DFT results

ReSTe [I-4m2], neutral S vacancy, 24-atom cell, from the pure elements by DFT (PBE) => formation energy E_f 3.56 eV
lautite (CuAsS) [Pnma], neutral As interstitial, 24-atom cell, from the pure elements by DFT (r2SCAN) => formation energy E_f 2.40 eV
rhombohedral Cu3 Li1 O2 [R-3m], neutral O self-interstitial (O_i), 24-atom supercell, referenced to the pure elements by vdW-DF-cx => formation energy E_f -0.51 eV
trigonal ordered WS1.5Te0.5 [P3m1], neutral vacancy on the S sublattice (VS) (site 3 of 3), 24-atom supercell, referenced to the pure elements by PBE+D3(BJ) => formation energy E_f 3.86 eV
tetragonal O3 W1 [P4/mmm], neutral vacancy on the O sublattice (VO) (site 2 of 2), (001) biaxial strain ε = -1%, 32-atom cell, W-rich limit by DFT (PBEsol) (remark: doubtful) => formation energy E_f -0.10 eV
hexagonal S4 V1 W1 [P-6m2], neutral vacancy on the W sublattice (v_W), 24-atom supercell, referenced to the pure elements by PBE+D3(BJ) => formation energy E_f 6.44 eV
IrAl [P3m1], neutral Al vacancy (site 3 of 4), under -3% of biaxial strain in the (0001) plane, 32-atom cell, Ir-rich by DFT (PBE) => formation energy E_f 0.45 eV
Ge3Si [P-4m2], neutral Ge vacancy (next to 4 Ge), 32-atom cell, Ge-rich by DFT (PBE) (remark: doubtful: it includes the strain energy of another functional's geometry) => formation energy E_f 2.28 eV
alpha-B [R-3m], neutral B vacancy (7-fold site), 48-atom cell, from the pure elements by DFT (PBEsol) => formation energy E_f 3.28 eV
monoclinic ordered Sn0.5Si0.125Ge0.375 [Pm], neutral vacancy on the Sn sublattice (VSn) (site 1 of 4), 32-atom supercell, referenced to the pure elements by DFT (LDA) (remark: doubtful: it includes the strain energy of another functional's geometry) => formation energy E_f 2.72 eV
trigonal C1 Ge11 [P3m1], neutral vacancy on the Ge sublattice (VGe) (site 6 of 11), C-rich environment, 36 atoms per supercell by DFT (r2SCAN) (remark: doubtful: it includes the strain energy of another functional's geometry) => formation energy E_f 1.45 eV
monoclinic Mo4 S2 Se1 Te5 [Pm], neutral vacancy on the Te sublattice (VTe) (site 5 of 5), 24-atom supercell, referenced to the pure elements by rev-vdW-DF2 => formation energy E_f 2.67 eV
orthorhombic As6 B1 Ga5 [Pmm2], neutral vacancy on the Ga sublattice (VGa) (site 2 of 3), 24-atom supercell, referenced to the pure elements by DFT (PBEsol) => formation energy E_f 2.86 eV
rhombohedral ordered Ta0.5Nb0.5C [R-3m], neutral Ta-on-Nb antisite defect (TaNb), 28-atom supercell, referenced to the pure elements by DFT (PBEsol) => formation energy E_f -0.11 eV
tetragonal Co2 Ni1 S4 [I41/amd], neutral vacancy on the Co sublattice (VCo), 28-atom supercell, referenced to the pure elements by MACE-MPA-0 (machine-learned potential) => formation energy E_f 2.55 eV
cubic Au1 Li1 Zn2 [Fm-3m], neutral Au-on-Zn antisite defect (AuZn), 32-atom supercell, referenced to the pure elements by PBE+D3(BJ) (remark: doubtful: it includes the strain energy of another functional's geometry) => formation energy E_f 0.00 eV